Simulation summary

## A-type lanthanum oxide, (0001) biaxial strain, ε = -0.5%
PBE+D3(BJ) results
strain energy: 0.605 meV per atom
mean in-plane normal stress in the tension-positive convention: -1.182 GPa

## BST50 (P4/mmm, #123), -1.2% [100] uniaxial strain
RPBE results
strain energy: 1.573 meV per atom
uniaxial tensile stress (negative in compression): -3.293 GPa

## O$_{8}$SiTiZr$_{2}$ (I-4m2, #119), +2% biaxial strain in (001), no Poisson relaxation
PBE results
strain energy: 10.76 meV per atom
mean in-plane normal stress in the tension-positive convention: 7.262 GPa

## MgO$_{2}$Zn (P3m1, #156), (0001) biaxial strain, ε = +1.5%
rigid-ion Morse (force field) results
strain energy: 2.177 meV per atom
mean in-plane normal stress in the tension-positive convention: 1.794 GPa

## zirconium trichloride (P6$_{3}$/mcm, #193), -3.6% biaxial strain in (10-10), no Poisson relaxation
LDA results
strain energy: 17.21 meV per atom
mean in-plane normal stress in the tension-positive convention: -3.776 GPa

## AsCuMn (Pmm2, #25), +1% biaxial strain in (001), no Poisson relaxation
SevenNet-l3i5 (machine-learned potential) results
strain energy: 1.195 meV per atom
mean in-plane normal stress in the tension-positive convention: 1.279 GPa

## InMg$_{10}$Tl (C2, #5), (001) biaxial strain, ε = -3.6%
r²SCAN results
remark: doubtful
strain energy: 13.79 meV per atom

## β-quartz silica, +3% [1-100] uniaxial strain
Tersoff (force field) results
strain energy: 3.515 meV per atom
uniaxial tensile stress (negative in compression): 2.715 GPa

## Ba$_{3}$O$_{9}$Ti$_{2}$Zr (P4mm, #99), +1.2% [100] uniaxial strain
PBEsol results
strain energy: 1.274 meV per atom
uniaxial tensile stress (negative in compression): 2.769 GPa

## Al$_{2}$Ga$_{2}$GeO$_{8}$ (C2/m, #12), +1% [001] uniaxial strain
MACE-MPA-0+D3(BJ) (machine-learned potential) results
strain energy: 0.839 meV per atom
uniaxial tensile stress (negative in compression): 2.599 GPa

## Cd$_{2}$SSe (P-4m2, #115), +2.4% shear, axes [100] and [001]
MACE-MPA-0 (machine-learned potential) results
strain energy: 1.051 meV per atom
shearing stress (τ): 0.499 GPa

## SnGeSb4Te8 (Cm), -1% uniaxial strain along [001]
PBE results
strain energy: 0.699 meV per atom
uniaxial tensile stress (negative in compression): -0.665 GPa

## GeSi2O6 (C222), +3% uniaxial strain along [010]
CHGNet 0.3.0 (machine-learned potential) results
strain energy: 3.276 meV per atom
uniaxial tensile stress (negative in compression): 2.427 GPa

## GeSi$_{2}$Sn (Pmm2, #25), (001) biaxial strain, ε = +2%
PBE results
strain energy: 6.944 meV per atom
mean in-plane normal stress in the tension-positive convention: 2.173 GPa

## Co$_{3}$Fe$_{2}$Ni$_{3}$ (Fmmm, #69), -4.5% [010] uniaxial strain
EAM (force field) results
strain energy: 3.403 meV per atom
uniaxial tensile stress (negative in compression): -1.616 GPa

## Ge$_{3}$Ni$_{4}$Si (Pm, #6), -1% [001] uniaxial strain
PET-OMat-S (machine-learned potential) results
strain energy: 0.358 meV per atom
uniaxial tensile stress (negative in compression): -0.899 GPa

## InN$_{7}$Sc$_{6}$ (Immm, #71), +4.5% shear, axes [100] and [001]
LDA results
strain energy: 10.26 meV per atom
shearing stress (τ): 6.579 GPa

## Hg$_{2}$MgTe$_{3}$ (I-4m2, #119), -0.8% [110] uniaxial strain
PBEsol results
strain energy: 0.152 meV per atom
uniaxial tensile stress (negative in compression): -0.173 GPa

## Rb5CuSe3 (P-62m), +1% biaxial strain in the (11-20) plane
r²SCAN results
strain energy: 0.423 meV per atom
mean in-plane normal stress in the tension-positive convention: 0.167 GPa

## Ga$_{5}$In$_{2}$P$_{7}$ (R3m, #160), +4.5% axial strain along [1-100] at fixed cross-section
PET-OMAD-S+D3(BJ) (machine-learned potential) results
strain energy: 17.37 meV per atom
uniaxial tensile stress (negative in compression): 5.714 GPa

## O$_{4}$Y$_{2}$Zn (R3m, #160), (11-20) biaxial strain, ε = -4.5%
PET-OMat-S (machine-learned potential) results
strain energy: 24.45 meV per atom
mean in-plane normal stress in the tension-positive convention: -5.537 GPa

## NbMo3 (Cmmm), +1% uniaxial strain along [010]
PET-OMat-S (machine-learned potential) results
strain energy: 1.122 meV per atom
uniaxial tensile stress (negative in compression): 2.193 GPa

## PbSe, sheet, -1.2% biaxial strain in its plane
GFN1-xTB (tight binding) results
strain energy: 3.862 meV per atom
mean in-plane 2D stress (positive = tensile): -1.239 N/m

## Hg4S2TeSe (P-4m2), +2.4% biaxial strain in the (110) plane
PBEsol results
strain energy: 3.691 meV per atom
mean in-plane normal stress in the tension-positive convention: 0.887 GPa

## marcasite iron ditelluride, -3% [010] uniaxial strain
PBE results
strain energy: 13.50 meV per atom
uniaxial tensile stress (negative in compression): -6.884 GPa

## InLiO (P4/mmm, #123), (110) biaxial strain, ε = +0.8%
PET-MAD-S 1.6 (machine-learned potential) results
strain energy: 1.756 meV per atom
mean in-plane normal stress in the tension-positive convention: 2.507 GPa

## GeSi$_{5}$W$_{3}$ (Cm, #8), +3% axial strain along [010] at fixed cross-section
LDA results
strain energy: 17.34 meV per atom
uniaxial tensile stress (negative in compression): 13.25 GPa

## HgSeTeZn (P3m1, #156), (11-20) biaxial strain, ε = +1.5%
Stillinger-Weber (force field) results
strain energy: 3.297 meV per atom
mean in-plane normal stress in the tension-positive convention: 1.242 GPa

## MoS$_{6}$W$_{2}$ (P3m1, #156), (0001) biaxial strain, ε = -1.5%
r2SCAN+D3(BJ) results
strain energy: 7.897 meV per atom
mean in-plane normal stress in the tension-positive convention: -4.809 GPa

## BaCd$_{2}$P$_{2}$ (P-3m1, #164), -2.4% biaxial strain in (0001), no Poisson relaxation
CHGNet 0.3.0 (machine-learned potential) results
strain energy: 8.920 meV per atom
mean in-plane normal stress in the tension-positive convention: -2.590 GPa

## In$_{2}$STe (Fmmm, #69), +1% biaxial strain in (001), no Poisson relaxation
PBEsol results
strain energy: 1.208 meV per atom
mean in-plane normal stress in the tension-positive convention: 0.693 GPa

## indium monoselenide, nanosheet, in-plane uniaxial ε = +2.4%, ⊥ shortest lattice translation
PBE results
strain energy: 2.534 meV per atom
σ$_{2D}$ (uniaxial, tensile positive): 1.099 N/m